r²SCAN predicts that PtCu3Zn (C2/m, No. 12) has a (ρλ)_max (worst transport axis) of 10.4 ×10⁻¹⁶ Ω m².

HSE predicts that CuNiTe (C2/m, No. 12) has a calculated bandgap of 0.00 eV.

r2SCAN+rVV10 predicts that Rb2K3NaI6 (C2/m) has an E above hull of 15 meV/atom, an energy of cohesion of 2.84 eV per atom, a crystal density of 3.44 g/cm3 and a formation energy E_f calculated with spin–orbit coupling (SOC) of -1.633 eV per atom.

r2SCAN+U predicts that CsCeBr4 (Cmcm, No. 63) has a Vzz(Cs) of 4.68 ×10²¹ V/m², a Cs-site field-gradient asymmetry parameter of 0.76, a magnitude of e²qQ/h at the Cs site of 0.388 MHz and a highest NQR transition frequency for Cs of 0.078 MHz.

r²SCAN gives CaLaPd4Sn2 (P-6m2, No. 187) a magnitude of e²qQ/h at the La site of 45.7 MHz, a highest NQR transition frequency for La of 9.80 MHz, a Vzz(Sn) of 16.3 ×10²¹ V/m² and a Sn-site field-gradient asymmetry parameter of 0.00.

r²SCAN predicts that CmSbO4 (P2_1/c, No. 14) has a V/N of 13.2 A^3/atom.

r2SCAN shifted to the HSE06 gap gives NaMgPO4 (Pnma, No. 62) a refractive index extrapolated to infinite wavelength of 1.57, an electronic dielectric constant of 2.46, a refractive index at a wavelength of 589 nm of 1.58, a long-wavelength refractive-index anisotropy of 0.013, a birefringence value (Δn) at λ = 589 nm of 0.013 and an Abbe number Vd of 84.

r²SCAN gives BaPb2IF5 (P4/nmm) a mean net atomic charge of Ba from Bader analysis of 1.75 e, a mean net atomic charge of Pb from Bader analysis of 1.48 e, a mean net atomic charge of I from Bader analysis of -0.67 e and a mean net atomic charge of F from Bader analysis of -0.81 e.

r2SCAN+U predicts that AmTiSi3O9 (P-6c2, No. 188) has a (ρλ)_max (worst transport axis) of 457 ×10⁻¹⁶ Ω m² and a charge-current spin polarization Pj of 100 %.

r2SCAN+rVV10 gives NiMn2Te2 (Ibam, No. 72) a magnitude of e²qQ/h at the Mn site of 32.3 MHz, a highest NQR transition frequency for Mn of 8.94 MHz, a Vzz(Te) of 10.4 ×10²¹ V/m² and a Te-site field-gradient asymmetry parameter of 0.37.

r2SCAN+rVV10 predicts that GdYCBr2 (P3m1, No. 156) has an E_VBM − E_VBM(opposite spin) of 0.11 eV and an opposite-spin conduction band edge above the CBM of 0.35 eV.

r²SCAN gives Sr3Th3PuN8 (R-3m, No. 166) a Vzz(Sr) of -7.99 ×10²¹ V/m², a Sr-site field-gradient asymmetry parameter of 0.56, a magnitude of e²qQ/h at the Sr site of 58.9 MHz, a highest NQR transition frequency for Sr of 9.57 MHz, a Vzz(Th) of 55.9 ×10²¹ V/m² and a Th-site field-gradient asymmetry parameter of 0.45.

r²SCAN gives Y2MgAl2 (Cmmm, No. 65) an energy width ΔE of the hyperbolic window of 0.00 eV and an avg. Im ε_inter for λ from 800 to 2500 nm of 23.

r²SCAN predicts that Ba7EuIr2O12 (R32, No. 155) has a size of the spin moment per europium atom with spin-orbit interaction included of 6.17 μB.

r²SCAN gives Li2HgAlF8 (Cmmm, No. 65) a size of the spin moment per mercury atom with spin-orbit interaction included of 0.27 μB.

r²SCAN gives Mg3In4 (I4/mmm, No. 139) an interband ε2 at 3 eV of 4.6 and an interband ε2 at 5 eV of 1.0.